DFT results

At the rev-vdW-DF2//r2SCAN+rVV10 level, the etch step (*O)SiF3 + HCl(g) → *OH + SiClF3(g) (HCl breaking the last Si-O back bond; once the site has reacted with 2 HF) on amorphous SiO2 with 4.1 F per nm² (at the Si that starts bonded to F at 1.56, F at 1.57, F at 1.57 and O at 1.60 Å, whose 1.60 Å bond breaks, 1.45 nm² cell) (remark: r2SCAN+rVV10 missed its lab check on barriers; one patch of a glass that a learned potential made; one site of one small amorphous model; the surface is metastable, as it has a lower form) shows an E_act (adsorbed reactants → TS) of 1.34 eV, a barrier height relative to the separated reactants of 1.13 eV, a reverse activation energy relative to the adsorbed products of 1.00 eV and an effective activation energy Ea,eff (largest rise from any state to any subsequent state, desorption included) of 1.34 eV.